Simulation summary

compound	system	functional	remark	a$_{iso}$(³⁵Cl) [MHz]	b(³⁵Cl) (with A∥ = a + 2b) [MHz]
Si	Cl$_\text{i}$-Se$_\text{Si}$ complex, charge 0, spin 1/2, about Cs symmetry, nucleus: Cl with 1 Si at 2.06 Å, part of the defect, 3.03 Å from the atom with the most spin	DD-PBE0 on HSE06 geometries	probably depends on the cell's size; sensitive to the k-mesh; rough, as it's sensitive to the k-mesh; the isotropic part lacks core polarization	9.53	1.14